DFT results

trigonal Pt₂AuAg₃ (space group P3̄m1), (0001) facet, 7.1 Å film by DFT (r2SCAN) → surface energy 1.05 J/m2
Ag2HgSI2 (space group Cmc21), (100) surface, 20.3 Å film by DFT-PBEsol → surface energy 0.16 J/m2
YLF (lithium yttrium fluoride), (001) facet, 5.3 Å film by DFT (r2SCAN) → surface energy 0.81 J/m2
Ti5Si (space group Cmmm), (100) surface, 5.9 Å film by hybrid DFT (HSE06) (remark: doubtful: it includes the strain energy of another functional's geometry) → surface energy 1.84 J/m2
Sr4BiBr5 (space group C2/m), (010) surface, 9.2 Å film by DFT (r2SCAN) → surface energy 0.39 J/m2
Ba2HfOS3 (space group Immm), (010) surface, 12.4 Å film by DFT-PBEsol → surface energy 0.68 J/m2
tetragonal WPt₂Cu (space group P4/mmm), (110) facet, 3.9 Å film by DFT (r2SCAN) → surface energy 2.38 J/m2
tetragonal Li₂Cu₂TiS₄ (space group I4̄2m), (001) facet, 16.8 Å film by DFT (r2SCAN) → surface energy 0.44 J/m2
orthorhombic Zr₂ZnN (space group Cmcm), (100) facet, 6.5 Å film by DFT (r2SCAN) (remark: doubtful: the cells may differ in a second way, such as a distortion that only some of them made, so their differences needn't come from the stated change) → surface energy 2.10 J/m2
tetragonal Ag₂Al (space group P4/nmm), (101) facet, 11.1 Å film by r²SCAN+rVV10 → surface energy 1.23 J/m2
La3Cu (space group Imm2), (100) surface, 9.0 Å film by BEEF-vdW (remark: doubtful: it includes the strain energy of another functional's geometry) → surface energy 0.91 J/m2
orthorhombic Sc₆Zn₅Sn (space group Cmmm), (010) facet, 7.1 Å film by DFT (LDA) (remark: doubtful: it includes the strain energy of another functional's geometry) → surface energy 1.57 J/m2
orthorhombic SrCaInN (space group Cmcm), (001) facet, 7.4 Å film by BEEF-vdW (remark: doubtful: it includes the strain energy of another functional's geometry) → surface energy 0.56 J/m2
tetragonal CeRuSi₃ (space group I4mm), (100) facet, 8.3 Å film by r²SCAN+SOC (remark: doubtful: it includes the strain energy of another functional's geometry) → surface energy 1.49 J/m2
tetragonal PdZn₃ (space group I4/mmm), (100) facet, 5.5 Å film by hybrid DFT (HSE06) (remark: doubtful: it includes the strain energy of another functional's geometry) → surface energy 1.30 J/m2
tetragonal BaPt₂As₂ (space group I4/mmm), (100) facet, 8.9 Å film by DFT-PBEsol → surface energy 0.91 J/m2
tetragonal Sc₄TiIr₅ (space group P4/mmm), (110) facet, 8.7 Å film by DFT (r2SCAN) → surface energy 2.04 J/m2
tetragonal Sn₄PSe₃ (space group I4/mmm), (100) facet, 8.7 Å film by DFT-PBEsol → surface energy 0.32 J/m2
BaRh2Sb (space group R-3m), (11-20) surface, 4.5 Å film by DFT (r2SCAN) → surface energy 1.03 J/m2
cubic Zr2C (space group Fd-3m), (001) surface, 9.3 Å film by hybrid DFT (HSE06) (remark: doubtful: it includes the strain energy of another functional's geometry) → surface energy 1.87 J/m2
rhombohedral CsCO₃ (space group R3̄c), (112̄0) facet, 11.9 Å film by r²SCAN+D3(BJ) → surface energy 0.20 J/m2
orthorhombic sodium aurate (space group Cmcm), (100) facet, 3.6 Å film by HISS (remark: doubtful: it includes the strain energy of another functional's geometry) → surface energy 0.16 J/m2
hexagonal CoNi₅ (space group P6̄m2), (112̄0) facet, 4.9 Å film by DFT (r2SCAN) → surface energy 2.51 J/m2
trigonal MnCo (space group P3̄m1), (101̄0) facet, 6.3 Å film by PET-OMat-S (machine-learned potential) → surface energy 2.53 J/m2